First-principles data

At the GGA-PBEsol level, an As dopant on a Se site (AsSe) (site 2 of 3) in a sheet of Sb₂Se₃ (antimony triselenide) (8.33% As-doped) (remark: doubtful) shows a work function of 5.0 eV.
At the r2SCAN+D3(BJ)-ATM level, TiVO4 (Cmmm) shows a magnetic moment of 0.2 μB/atom.
At the GGA-PBE level, yttrium aluminum nitride (YAl₃N₄) (P3m1) shows a lattice constant a of 3.277 Å, a lattice constant c of 10.67 Å, a density of 3.779 g/cm³, a mean distance to the nearest neighbour of 1.944 Å and a shortest distance between two atoms of 1.896 Å.
According to GGA-PBE, a thin film exposing the (111) face of Au-Bi compound AuBi₂ (approx. thickness 8 Å, Sb instead of the outermost Bi) has a density of states within about 0.2 eV of the Fermi level of 0.527 states/eV per atom.
At the PBE+rVV10L level, the (001) surface of SrRuO3 (Pnma) (11.1 Å film) (remark: doubtful: it includes the strain energy of another functional's geometry) shows a surface energy of 1.3 J/m2.
According to r²SCAN, a Cl dopant on a Br site (ClBr) in cubic potassium hexabromoosmate (1 in every 24 substituted) has a spin polarisation near the Fermi level of -96.16 %, a net spin moment of the cell of 8 μB and a largest spin moment on one atom of 1.571 μB.
At the PET-OMat-S (machine-learned potential) level, Co substituting for Fe in FePtNi6 (Fm-3m) (1 in 4) shows a substitution energy of 0.4 eV.
At the r2SCAN+SOC level, a neutral Cu interstitial in SnTe2 (I41/amd) (24-atom cell, Sn-rich) (remark: doubtful: it includes the strain energy of another functional's geometry) shows a formation energy of -0.1 eV.